## K2CdGeO4 [I-4, tetragonal]
SevenNet-0 (machine-learned potential) results
remark: doubtful: it relaxed to a cell whose proportions differ from the given one's by over 8%
shear modulus (VRH average): 14.35 GPa
aggregate Young's modulus Y (VRH): 38.80 GPa
elastic stiffness coefficient c11: 95.24 GPa
elastic stiffness coefficient c12: 29.09 GPa
elastic stiffness coefficient c13: 42.71 GPa
elastic stiffness coefficient c33: 37.85 GPa

## HfSTe [P3m1, trigonal], two-dimensional structure, 2L
TM results
electron work function: 4.65 eV

## Zn8S5Te3 [Cm, monoclinic], neutral vacancy on the tellurium sublattice (site 2 of 3), pure-element reservoirs, 32-atom supercell
hybrid DFT (HSE06) results
E_form: 2.73 eV

## (110) RbAgC2 surface [P4/mmm, tetragonal], 12.6 Å thick
DFT (r2SCAN) results
ionization potential: 5.08 eV

## Hf2NiZnN [P4/nmm, tetragonal]
DFT-PBEsol results
calculated E_g: 0.00 eV

## MgYPdAg [F-43m]
DFT (LDA) results
remark: doubtful: it includes the strain energy of another functional's geometry
formation energy per atom: -0.55 eV/atom

## TiMoSiC3 [P3m1, trigonal]
OFR2 results
density of states within about 0.4 eV of the Fermi energy: 0.240 states/eV per atom

## PtNi5Al6 [P4/mmm, tetragonal], neutral vacancy on the nickel sublattice (site 3 of 3), 48-atom supercell
AM05 results
density of states within about 0.4 eV of the Fermi energy: 0.412 states/eV per atom

## bcc Cr
DFT-PBEsol results
density of states within about 0.2 eV of the Fermi energy: 0.688 states/eV per atom
mean magnitude of the group velocity on the Fermi surface: 5.406 10⁵ m/s

## Sr2Ti2Sb2OF2 [I4/mmm, tetragonal], sulfur-for-antimony substitution, 1 of 8 replaced
rev-vdW-DF2 results
remark: doubtful: it includes the strain energy of another functional's geometry
substitution energy: -1.71 eV

## (10-10) UPtAl surface [P-62m, hexagonal], 5.9 Å thick
PBEsol+SOC results
remark: doubtful: the cells may be in different spin or electronic states, so their differences needn't come from the stated change
density of states within about 0.2 eV of the Fermi energy: 2.152 states/eV per atom
largest atomic spin magnetic moment: 2.084 μ_B
largest magnitude of the atomic orbital moment μ_L: 2.829 μ_B

## Pt2In3 [P-3m1], (0001) surface, 5.5 Å film
DFT-PBEsol results
surface formation energy: 0.98 J m-2